A Ge substitutional (Ge$_{Co}$) in hcp cobalt (site fraction 1/36) was studied in DFT (PBEsol), where its substitution energy equals -0.58 eV.
monoclinic Nb$_{2}$Pt$_{2}$S$_{7}$Br [Cm] (two widely spaced dopants) was studied in rev-vdW-DF2 (remark: doubtful: the average over energy may be far from the value at the Fermi level itself, and can even change the other way), where its density of states within about 0.4 eV of the Fermi level equals 0.379 states/eV per atom.
Within MACE-MPA-0 (machine-learned potential), tetragonal MnNi$_{5}$Al$_{2}$ [I4/mmm] is found to have a volume of 11.8 Å³ per atom.
Within r2SCAN+D3(BJ), substitutional Ge on the As site (Ge$_{As}$) (site 2 of 2) in a sheet of As$_{2}$O$_{3}$ (arsenic trioxide) (site fraction 1/8) (remark: doubtful) is found to have an ionization potential of 6.06 eV.
Within vdW-DF-cx, substitutional Au on the Pt site (Au$_{Pt}$) (next to 8 Pt and 4 Y) in tetragonal YCrPt$_{6}$ [P4/mmm] (site fraction 1/24) is found to have a density of states within about 0.4 eV of the Fermi level of 0.966 states/eV per atom, a spin polarisation near the Fermi level of 43.49 %, a net spin moment of the cell of 10.02 μB and a largest spin moment on one atom of 2.748 μB.
Within PET-OMAD-S (machine-learned potential), Hg5BiTe6 [P1] (far pair) is found to have an interaction energy of the pair (negative for attraction) of -0.272 eV.
Sc3NiIn2 [P4/mmm] was studied in r2SCAN meta-GGA, where its net moment equals 0.10 μB per atom.
Within r2SCAN meta-GGA, the (11$\bar{2}$0) rhombohedral CuGeAsSe surface [R3m] (3.9 Å slab) is found to have a mean distance to the nearest neighbour of 2.337 Å, a distance between the film's outermost nuclei of 2.590 Å and a shortest distance between two atoms of 2.332 Å.
Within GW (G0W0@r2SCAN), a neutral He interstitial in CaAlSiN3 [P21] (36-atom cell) is found to have a calculated widest gap near the Fermi level of 5.314 eV and a calculated gap between filled and empty levels of 5.314 eV. Measurements on undoped CaAlSiN3 (Cmc21) find an optical gap of 5.3 eV (powder, absorption edge, approximate, diffuse reflection).
Within LDA (VWN), hexagonal Ta$_{5}$CN$_{4}$ [P$\bar{6}$m2] is found to have a density of states within about 0.4 eV of the Fermi level of 0.306 states/eV per atom.
Within r2SCAN meta-GGA, monoclinic Cs$_{2}$KNaAu$_{2}$As$_{2}$ [Pm] (remark: doubtful: the cell and its end members may not have kept one structure) is found to have an energy of mixing from K3NaAu2As2 and Cs3NaAu2As2 in the Pm structure of 17.47 meV/atom.
the (100) tetragonal Rb$_{4}$OBr$_{2}$ surface [I4/mmm] (10.8 Å slab) was studied in HSE06 hybrid DFT, where its calculated smallest direct gap equals 1.785 eV.
orthorhombic La$_{2}$PtCuGe$_{4}$ [Amm2] was studied in r2SCAN meta-GGA, where its volume equals 20.7 Å³ per atom.
the (001) monoclinic Pt$_{7}$Ag$_{4}$ surface [C2/m] (13.4 Å slab) was studied in r2SCAN meta-GGA, where its density of states within about 0.2 eV of the Fermi level equals 0.795 states/eV per atom.
hexagonal Pd$_{5}$Zn [P$\bar{6}$2m] was studied in PET-MAD-S 1.6 (machine-learned potential), where its bulk modulus equals 164 GPa.
the (100) tetragonal PbSn$_{4}$S$_{5}$ surface [I4] (13.7 Å slab) was studied in HISS, where its ionization potential equals 4.70 eV.
A neutral N vacancy (site 1 of 4) in GaAl7N4P4 [Cm] (48-atom cell, from the pure elements) was studied in PET-OMat-S (machine-learned potential), where its defect formation energy equals 3.60 eV.
the (001) tetragonal LaAu$_{4}$ surface [I4/mmm] (7.2 Å slab) was studied in DFT (PBEsol), where its calculated band gap equals 0.00 eV.
the (100) tetragonal SrNiSi$_{3}$ surface [I4mm] (6.2 Å slab) was studied in DFT (PBEsol), where its work function equals 3.89 eV.
Ti3Br2Cl4 [P1] was studied in PET-OMat-S+D3(BJ) (machine-learned potential), where its energy of formation equals -1.66 eV per atom.
FrKI2 [R-3m] was studied in r2SCAN meta-GGA, where its mean electron mass equals 0.34 electron masses.
Within WC, tetragonal LaOsGe$_{3}$ [I4mm] is found to have a calculated band gap of 0.00 eV.
The (11-20) surface of CaVB4 [P6/mmm] (4.5 Å film) was studied in DFT (PBEsol), where its surface energy equals 2.64 J/m².
A freestanding sheet of HfS$_{2}$ (hafnium disulfide) was studied in r2SCAN meta-GGA, where its ionization potential equals 6.73 eV.